an N vacancy near the interface of pseudomorphic Al0.5Ga0.5N on GaN(0001), 1.5 Å into the Al0.5Ga0.5N from interface 2, the N face, (000-1), of GaN against Al0.5Ga0.5N, at a site bonded to 2 Al + 2 Ga; DFT-HSE06 (remark: one site in one model; one charge is only metastable; this method missed its lab check); trap energy ET − EV for the 0/-1 transition, with respect to the GaN valence band 3.43 eV; CTL (0/-1) depth below the GaN CBM -0.22 eV; trap energy ET − EV for the 0/-1 transition, with respect to the Al0.5Ga0.5N valence band 3.81 eV; CTL (0/-1) depth below the Al0.5Ga0.5N CBM 0.34 eV
In-Zn-O in the amorphous phase (In:Zn at. ratio 2:1), In atom (with a share of the trapped electrons; neighbours O at 2.06, 2.14 and 2.16 Å; nearest metal Zn at 2.99 Å; 1.23 Å from the defect) at an O vacancy (charge 0; the missing O was bonded to 3 In and 1 Zn; nearest metals In at 1.2 Å, In at 2.2 Å, In at 2.4 Å, Zn at 2.6 Å and In at 3.6 Å); DFT-r2SCAN (remark: a learned potential made the glass; it may ionize in a larger cell); number of s electrons gained within the atom's sphere on introducing the defect 0.18
reaction Ru(C6H6)(chd)* → Ru(C6H6)* + chd* on Ru(0001) precovered with 7.5 CO per nm², 1.59 nm² cell, chd: 1,3-cyclohexadiene; harmonic transition-state theory on optB88-vdW//rev-vdW-DF2 (remark: the same calculation in rev-vdW-DF2 missed its lab check on clean surfaces' barriers; the barrier may be too high, as the path starts above the reactants' lowest state; the path may rise further; only an estimate, as no saddle converged; may be too fast, as any rise to the separated fragments isn't counted); log10 of the rate constant of the forward reaction in s⁻¹ at 200 °C -8.8; log10 of the rate constant of the forward reaction in s⁻¹ at 300 °C -5.0; log10 of the rate constant of the forward reaction in s⁻¹ at 400 °C -2.4
8-formula-unit perovskite SrZrO3 supercell with 1 Bi_Sr and 1 K_Sr, most stable of the configurations tested, unstressed, P1 space group; r2SCAN+rVV10 (remark: not checked against measurements; functionals give different space groups); normalised weight w_O at the valence band edge 0.88; normalised weight w_Bi at the valence band edge 0.08; Zr character of the CBM 0.84; Sr character of the CBM 0.08; O character of the CBM 0.06
HfO2 (Pca21), Ta on Hf's site next to Y on Hf's site, charge +1, spin 1/2, about C1 symmetry, nucleus: Hf with 7 O at 2.03 to 2.28 Å, 4.53 Å from the atom with the most spin; r2SCAN on HSE06 geometries (remark: the electron may be partly the host's own; the isotropic part lacks core polarization); isotropic component of the ¹⁷⁷Hf hyperfine tensor 1.23 MHz; ¹⁷⁷Hf anisotropic hyperfine parameter b (A∥ = a + 2b) 2.04 MHz
TiN(111) with a complete O layer at the next N layer's sites and H on 1/3 of the O, reaction O-H* + AlMe3 → O-AlMe2* + CH4 (first ligand exchange), slab model with a 0.93 nm² lateral cell; r2SCAN+rVV10 (remark: not checked against measurements); reactant adsorption energy (negative if bound) -1.70 eV; reaction energy after desorption of the gaseous product, relative to the separated reactants -2.04 eV; best-site reaction energy including product desorption, from separated reactants to separated products (best of the sites found) -2.47 eV; reaction energy excluding product desorption (separated reactants to adsorbed products) -2.25 eV; E_des of the gaseous product 0.21 eV
bare Cu(111), Si atom (in H3OSi; bonded to 2 H and O, and to 3 Cu of the surface) of reacted SiH3(OH) (split into H3OSi (on Cu) and H (on Cu)), coverage 1.14 per nm²; RPBE ΔSCF on r2SCAN+rVV10 geometries (remark: not checked against measurements; other products may be lower); ΔBE(Si 2p3/2) vs. Si bonded to 3 H and O in SiH3(OH)(g) (adsorbate-free surface work function added) -2.82 eV
Ga-Zn-O in the amorphous phase (Ga:Zn at. ratio 2:1), Zn atom (bonded to 4 O; 3.54 Å from the defect) at an O vacancy (charge 0; the missing O was bonded to 2 Ga and 1 Zn; nearest metals Ga at 1.6 Å, Zn at 1.8 Å, Ga at 2.3 Å, Ga at 2.5 Å and Zn at 3.4 Å); LAK on r2SCAN geometries (remark: such values missed their lab check; a learned potential made the glass); nuclear quadrupole coupling constant C_Q of ⁶⁷Zn 11.8 MHz